Compound  Case  Theory  Remark  Result
reaction Al(CH3)3* → Al(CH3)2* + CH3* on Al/Ni-terminated NiAl(110) precovered with 2.1 PF3 per nm²  in-plane cell area 0.94 nm²  harmonic transition-state theory on RPBE//rev-vdW-DF2  may be too fast, as any rise to the separated fragments isn't counted; the reactant is unbound in this method, so this means little  log₁₀ of the forward rate constant kf (s⁻¹) at 200 °C 9.7; log₁₀ of the forward rate constant kf (s⁻¹) at 300 °C 10.1; log₁₀ of the forward rate constant kf (s⁻¹) at 400 °C 10.5
CH3CH2CH2CH3(ads) → CH3CH2CH2CH2(ads) + H(ads) on the Rh(100) surface  -  harmonic transition-state theory on optB88-vdW//rev-vdW-DF2  the same calculation in rev-vdW-DF2 missed its lab check on barriers  log₁₀ of the forward rate constant kf (s⁻¹) at 200 °C 7.3; log₁₀ of the forward rate constant kf (s⁻¹) at 300 °C 8.2; log₁₀ of the forward rate constant kf (s⁻¹) at 400 °C 8.8; log10 kb (s⁻¹ per site, unit coverages) at 300 °C 7.9; common logarithm of the reaction probability per molecule striking the surface from the gas at 300 °C -1.8
CCHCHCCHC* dissociation into CHCHCCHC* and C* on Mo/Si-terminated t-MoSi2(110)  -  harmonic transition-state theory on RPBE//rev-vdW-DF2  the barrier may be too low, as DFT didn't follow the whole path  log₁₀ of the forward rate constant kf (s⁻¹) at 200 °C -3.4; log₁₀ of the forward rate constant kf (s⁻¹) at 300 °C -0.5; log₁₀ of the forward rate constant kf (s⁻¹) at 400 °C 1.5; log10 kb (s⁻¹ per site, unit coverages) at 300 °C 4.2
surface reaction SiH2I2(ads) → SiH2I(ads) + I(ads) on Ni/Si-terminated NiSi(111) initially covered with 6.9 Cl adatoms per nm²  in-plane cell area 1.16 nm²  harmonic transition-state theory on rev-vdW-DF2  this method missed its lab check on clean surfaces' barriers; it may split as it lands; the barrier may be too low, as DFT didn't follow the whole path  log₁₀ of the forward rate constant kf (s⁻¹) at 200 °C -0.8; log₁₀ of the forward rate constant kf (s⁻¹) at 300 °C 1.5; log₁₀ of the forward rate constant kf (s⁻¹) at 400 °C 3.2
reaction Ru(acac)2(CO)2* + H* → Ru(acac)(CO)2* + Hacac* on Al/Ru-terminated RuAl(110)  Hacac: acetylacetone (enol), acac: acetylacetonate  harmonic transition-state theory on optB88-vdW//rev-vdW-DF2  the same calculation in rev-vdW-DF2 missed its lab check on barriers; the saddle is only one stage's, and another may be higher; DFT didn't follow the whole path  log₁₀(k1/s⁻¹), forward step, per site with θ = 1 for each adsorbed reactant, T = 200 °C -9.9; log₁₀(k1/s⁻¹), forward step, per site with θ = 1 for each adsorbed reactant, T = 300 °C -5.6; log₁₀(k1/s⁻¹), forward step, per site with θ = 1 for each adsorbed reactant, T = 400 °C -2.6; log10 kb (s⁻¹ per site, unit coverages) at 300 °C -11.1
surface reaction CH3F* → CH3* + F* over θ-CuAl2(101) (Al/Cu termination)  -  harmonic transition-state theory on rev-vdW-DF2  this method missed its lab check on barriers  log₁₀ of the forward rate constant kf (s⁻¹) at 200 °C 8.8; log₁₀ of the forward rate constant kf (s⁻¹) at 300 °C 9.5; log₁₀ of the forward rate constant kf (s⁻¹) at 400 °C 9.9; log10 kb (s⁻¹ per site, unit coverages) at 300 °C -9.4; common logarithm of the reaction probability per molecule striking the surface from the gas at 300 °C -2.9
the reaction Ti(CH3)Cl3* + Al* → Ti(CH3)Cl2* + AlCl* on Al-terminated Al3Ti(110)  -  harmonic transition-state theory on optB88-vdW//rev-vdW-DF2  the same calculation in rev-vdW-DF2 missed its lab check on barriers  log₁₀(k1/s⁻¹), forward step, per site with θ = 1 for each adsorbed reactant, T = 200 °C 5.6; log₁₀(k1/s⁻¹), forward step, per site with θ = 1 for each adsorbed reactant, T = 300 °C 6.9; log₁₀(k1/s⁻¹), forward step, per site with θ = 1 for each adsorbed reactant, T = 400 °C 7.9; log10 kb (s⁻¹ per site, unit coverages) at 300 °C 6.8
(CH3)3CN ligand loss, Mo((CH3)3CN)2(N(CH3)2)2(ads) → Mo((CH3)3CN)(N(CH3)2)2(ads) + (CH3)3CN(ads), on Mo(321) with 7.8 O atoms/nm² preadsorbed  in-plane cell area 1.67 nm²  harmonic transition-state theory on rev-vdW-DF2  this method missed its lab check on clean surfaces' barriers; the layer rearranges into a higher form than its reference, and a lower one may exist; it may split as it lands; may be too fast, as any rise to the separated fragments isn't counted  log₁₀ of the forward rate constant kf (s⁻¹) at 200 °C 8.4; log₁₀ of the forward rate constant kf (s⁻¹) at 300 °C 9.4; log₁₀ of the forward rate constant kf (s⁻¹) at 400 °C 10.1